When Zr$_{6}$GaBi$_{2}$ in P$\bar{6}$2m, hexagonal is calculated with PBEsol + spin-orbit coupling, the resistivity ρ at 300 K is 49.0 uOhm cm.
When ThNi$_{2}$H$_{2}$ in P6/mmm, hexagonal is calculated with PBEsol + spin-orbit coupling, the resistivity ρ at 300 K is 17.0 uOhm cm.
We ran DFT-r2SCAN on Sr$_{2}$AlSi$_{3}$ in Imm2, orthorhombic and found that its resistivity ρ at 300 K is 38.0 uOhm cm.
We ran DFT-r2SCAN on Zr$_{10}$Ge$_{7}$ in P$\bar{3}$1m, trigonal and found that its resistivity ρ at 300 K is 64.0 uOhm cm.
We ran DFT-PBEsol on FeRh$_{4}$Si$_{2}$ in R$\bar{3}$m, rhombohedral and found that its resistivity ρ at 300 K is 10.0 uOhm cm.
When BaAu$_{2}$ in P6/mmm, hexagonal is calculated with PBEsol + spin-orbit coupling, the resistivity ρ at 300 K is 20.0 uOhm cm.
We ran PBEsol + spin-orbit coupling on BaAuAl$_{2}$ in Cmcm, orthorhombic and found that its resistivity ρ at 300 K is 29.0 uOhm cm.
As measured, LaB6 (Pm-3m) has a resistivity of 15 μΩ cm (300 K). When lanthanum hexaboride in Pm$\bar{3}$m, cubic is calculated with DFT-r2SCAN, the resistivity ρ at 300 K is 7.1 uOhm cm.
When YPd2Ge2 in I4/mmm is calculated with DFT-r2SCAN, the resistivity ρ at 300 K is 20.0 uOhm cm.
We ran PBEsol + spin-orbit coupling on ordered Hf$_{0.5}$Zr$_{0.5}$C in P4/mmm, tetragonal and found that its resistivity ρ at 300 K is 16.0 uOhm cm.
When HoPt in Pnma, orthorhombic is calculated with DFT-r2SCAN, the resistivity ρ at 300 K is 20.0 uOhm cm.
We ran DFT-r2SCAN on η-phase (Nb$_{3}$Ni$_{2}$Si) and found that its resistivity ρ at 300 K is 240.0 uOhm cm.
We ran DFT-r2SCAN on SrPd2Al in Pmmn and found that its resistivity ρ at 300 K is 11.0 uOhm cm.
When GdRu2Ge2 in I4/mmm is calculated with DFT-PBEsol, the resistivity ρ at 300 K is 22.0 uOhm cm.
We ran DFT-r2SCAN on Sc$_{4}$Ru$_{7}$Ge$_{6}$ in Im$\bar{3}$m, cubic and found that its resistivity ρ at 300 K is 95.0 uOhm cm.
When Sc$_{3}$Rh$_{5}$B$_{2}$ in P4/mbm, tetragonal is calculated with DFT-r2SCAN, the resistivity ρ at 300 K is 17.0 uOhm cm.